{"formula": "SnPb2SeTe2", "sg": "Imm2", "case": "(010) plane strained biaxially by -1.6%", "xc": "DFT (r2SCAN)", "elastic strain energy [meV/atom]": 5.423, "average in-plane stress (tensile positive) [GPa]": -1.751}
{"formula": "orthorhombic Sb2Se3", "sg": "Pnma", "case": "+3% biaxial strain parallel to (100), zero out-of-plane strain", "xc": "MACE-MPA-0+D3(BJ) (machine-learned potential)", "elastic strain energy [meV/atom]": 10.61, "average in-plane stress (tensile positive) [GPa]": 1.945}
{"formula": "Fe4ScLa", "sg": "F-43m", "case": "uniaxial strain ∥ [001]: +1%", "xc": "PET-OMat-S (machine-learned potential)", "elastic strain energy [meV/atom]": 0.422, "uniaxial stress σ (positive in tension) [GPa]": 0.856}
{"formula": "TiZrSr2O6", "sg": "I4/m", "case": "-2.25% uniaxial deformation along [110], cell otherwise fixed", "xc": "rigid-ion Morse (force field)", "elastic strain energy [meV/atom]": 5.935, "uniaxial stress σ (positive in tension) [GPa]": -6.683}
{"formula": "WBi2O6", "sg": "Cmce", "case": "uniaxial strain ∥ [001]: +2%", "xc": "PET-OMat-S (machine-learned potential)", "elastic strain energy [meV/atom]": 3.258, "uniaxial stress σ (positive in tension) [GPa]": 3.760}
{"formula": "Ga3AlP3Sb", "sg": "P3m1", "case": "-3% biaxial strain in the (10-10) plane", "xc": "GFN1-xTB (tight binding)", "elastic strain energy [meV/atom]": 17.55, "average in-plane stress (tensile positive) [GPa]": -4.152}
{"formula": "InSc3N4", "sg": "Cmmm", "case": "(001) plane strained biaxially by +1.2%", "xc": "PET-OMat-S (machine-learned potential)", "elastic strain energy [meV/atom]": 4.146, "average in-plane stress (tensile positive) [GPa]": 4.659}
{"formula": "cubic TaBiBa2O6", "case": "uniaxial strain ∥ [111]: +1%", "xc": "DFT (r2SCAN)", "elastic strain energy [meV/atom]": 0.567, "uniaxial stress σ (positive in tension) [GPa]": 1.106}
{"formula": "AuIn2", "sg": "Fm-3m", "case": "+1% biaxial strain in the (001) plane", "xc": "MACE-MPA-0 (machine-learned potential)", "elastic strain energy [meV/atom]": 1.096, "average in-plane stress (tensile positive) [GPa]": 0.700}
{"formula": "B2NAs", "sg": "Pm", "case": "+4.5% shear strain between [001] and [010]", "xc": "PET-MAD-S 1.6 (machine-learned potential)", "remark": "doubtful: it relaxed to a cell whose proportions differ from the given one's by over 8%", "elastic strain energy [meV/atom]": 11.02, "shear stress τ [GPa]": 7.542}
{"formula": "SiGe3", "sg": "P3m1", "case": "+3% biaxial strain parallel to (0001), zero out-of-plane strain", "xc": "DFT-PBEsol", "elastic strain energy [meV/atom]": 21.49, "average in-plane stress (tensile positive) [GPa]": 4.878}
{"formula": "1T-HfSe2", "case": "(0001) plane strained biaxially by -0.75%", "xc": "SevenNet-0+D3(BJ) (machine-learned potential)", "elastic strain energy [meV/atom]": 1.039, "average in-plane stress (tensile positive) [GPa]": -0.930}
{"formula": "ZnCd7S8", "sg": "P3m1", "case": "(11-20) plane strained biaxially by +1.6%", "xc": "PET-OMat-S (machine-learned potential)", "elastic strain energy [meV/atom]": 3.269, "average in-plane stress (tensile positive) [GPa]": 1.305}
{"formula": "Ba2TiSnO6", "sg": "P4/mmm", "case": "+2.4% uniaxial strain along [001]", "xc": "LDA+U", "elastic strain energy [meV/atom]": 5.873, "uniaxial stress σ (positive in tension) [GPa]": 5.898}
{"formula": "Y2La", "sg": "P-6m2", "case": "uniaxial strain ∥ [11-20]: +1.2%", "xc": "PET-OMAD-S (machine-learned potential)", "elastic strain energy [meV/atom]": 0.579, "uniaxial stress σ (positive in tension) [GPa]": 0.443}
{"formula": "SnSiGe2", "sg": "R3m", "case": "+2% biaxial strain parallel to (10-10), zero out-of-plane strain", "xc": "PET-OMAD-S (machine-learned potential)", "elastic strain energy [meV/atom]": 8.533, "average in-plane stress (tensile positive) [GPa]": 2.625}
{"formula": "Al3As2Sb", "sg": "P3m1", "case": "uniaxial strain ∥ [1-100]: -0.75%", "xc": "DFT-PBEsol", "elastic strain energy [meV/atom]": 0.425, "uniaxial stress σ (positive in tension) [GPa]": -0.698}
{"formula": "SnGeTe2", "sg": "R-3m", "case": "+2.25% shear strain between [1-100] and [0001]", "xc": "DFT-PBEsol", "elastic strain energy [meV/atom]": 2.687, "shear stress τ [GPa]": 1.337}
{"formula": "GaIn2Sb3", "sg": "I-4m2", "case": "(001) plane strained biaxially by +1%", "xc": "PET-OMat-S (machine-learned potential)", "elastic strain energy [meV/atom]": 1.042, "average in-plane stress (tensile positive) [GPa]": 0.486}
{"formula": "SnGeSb4Se8", "sg": "Cm", "case": "+1% uniaxial strain along [100]", "xc": "DFT-PBE", "elastic strain energy [meV/atom]": 0.229, "uniaxial stress σ (positive in tension) [GPa]": 0.264}
{"formula": "CuPt7", "sg": "Fm-3m", "case": "+0.5% uniaxial strain along [110]", "xc": "EAM (force field)", "elastic strain energy [meV/atom]": 0.241, "uniaxial stress σ (positive in tension) [GPa]": 1.062}
{"formula": "CdZn2S3", "sg": "I-4m2", "case": "+2% biaxial strain in the (001) plane", "xc": "PET-OMat-S (machine-learned potential)", "elastic strain energy [meV/atom]": 3.864, "average in-plane stress (tensile positive) [GPa]": 1.399}
{"formula": "InCuF4", "sg": "Cmmm", "case": "strained +3.6% in shear between [010] and [100]", "xc": "SevenNet-0 (machine-learned potential)", "elastic strain energy [meV/atom]": 0.128, "shear stress τ [GPa]": 0.153}
{"formula": "MoW2S3Se3", "case": "two-dimensional (2D) nanosheet, εyy = +2.4%, other strain components zero, y in-plane and ⊥ shortest lattice vector", "xc": "GFN1-xTB (tight binding)", "elastic strain energy [meV/atom]": 5.298, "in-plane uniaxial stress (+ tensile, − compressive) [N/m]": 2.228}
{"formula": "AlGa3O6", "sg": "Cm", "case": "+3% biaxial strain parallel to (001), zero out-of-plane strain", "xc": "PET-MAD-S 1.6 (machine-learned potential)", "elastic strain energy [meV/atom]": 23.57, "average in-plane stress (tensile positive) [GPa]": 11.62}
{"formula": "Ag2AuPd", "sg": "Pmm2", "case": "-3% biaxial strain parallel to (001), zero out-of-plane strain", "xc": "PET-MAD-S 1.6 (machine-learned potential)", "elastic strain energy [meV/atom]": 26.81, "average in-plane stress (tensile positive) [GPa]": -9.238}
{"formula": "SnGeTi2O8", "sg": "Pmmm", "case": "uniaxial strain ∥ [001]: -0.8%", "xc": "rigid-ion Morse (force field)", "elastic strain energy [meV/atom]": 0.922, "uniaxial stress σ (positive in tension) [GPa]": -3.518}
{"formula": "m-HfO2", "case": "(001) plane strained biaxially by -1.2%", "xc": "PET-MAD-S 1.6 (machine-learned potential)", "elastic strain energy [meV/atom]": 4.364, "average in-plane stress (tensile positive) [GPa]": -5.035}
{"formula": "Ti3SrBa2O9", "sg": "Amm2", "case": "uniaxial strain ∥ [100]: -1.5%", "xc": "rigid-ion Morse (force field)", "remark": "doubtful", "elastic strain energy [meV/atom]": 1.320, "uniaxial stress σ (positive in tension) [GPa]": -2.280}
{"formula": "MnInO3", "sg": "P63/mmc", "case": "-2.4% biaxial strain parallel to (0001), zero out-of-plane strain", "xc": "PET-OMat-S (machine-learned potential)", "remark": "not the ground state", "elastic strain energy [meV/atom]": 17.25, "average in-plane stress (tensile positive) [GPa]": -10.04}
{"formula": "Mo4W3", "sg": "R3m", "case": "uniaxial strain ∥ [0001]: -0.75%", "xc": "PET-OMAD-S (machine-learned potential)", "elastic strain energy [meV/atom]": 0.680, "uniaxial stress σ (positive in tension) [GPa]": -1.954}
{"formula": "4H-SiC", "sg": "P63mc", "case": "(0001) plane strained biaxially by -1%", "xc": "Tersoff (force field)", "elastic strain energy [meV/atom]": 3.920, "average in-plane stress (tensile positive) [GPa]": -6.347}